Simulation summary

With DFT-r2SCAN, we obtain for monoclinic Sc<sub>2</sub>Nb<sub>4</sub>Al<sub>3</sub>C<sub>3</sub> (No. 15) (remark: metallic, and in good metals electrons carry most of the heat) a Pugh's ductility index (B/G) of 1.51, a longitudinal sound velocity of 7.31 km s⁻¹, a shear wave velocity of 4.33 km s⁻¹, an average acoustic velocity of 4.80 km s⁻¹, a Θ<sub>D</sub> of 574 K and a minimum lattice thermal conductivity of 1.4 W/mK.
With DFT-r2SCAN, we obtain for tetragonal La<sub>2</sub>Sc<sub>2</sub>Ge<sub>2</sub>O (No. 139) (remark: metallic, and in good metals electrons carry most of the heat) a Pugh's ductility index (B/G) of 1.48, a longitudinal sound velocity of 5.20 km s⁻¹, a shear wave velocity of 3.10 km s⁻¹, an average acoustic velocity of 3.43 km s⁻¹, a Θ<sub>D</sub> of 365 K and a minimum lattice thermal conductivity of 0.81 W/mK.
Calculations on rhombohedral ordered Mg<sub>1.5</sub>Zn<sub>3.5</sub>Cu (No. 166) with DFT-r2SCAN (remark: metallic, and in good metals electrons carry most of the heat) yield a Pugh's ductility index (B/G) of 1.59, a longitudinal sound velocity of 5.15 km s⁻¹, a shear wave velocity of 3.01 km s⁻¹, an average acoustic velocity of 3.34 km s⁻¹, a Θ<sub>D</sub> of 400 K and a minimum lattice thermal conductivity of 1.0 W/mK.
With DFT-r2SCAN, we obtain for cubic NaTaO<sub>3</sub> a Pugh's ductility index (B/G) of 1.75, a longitudinal sound velocity of 7.42 km s⁻¹, a shear wave velocity of 4.23 km s⁻¹, an average acoustic velocity of 4.70 km s⁻¹, a Θ<sub>D</sub> of 606 K and a minimum lattice thermal conductivity of 1.7 W/mK.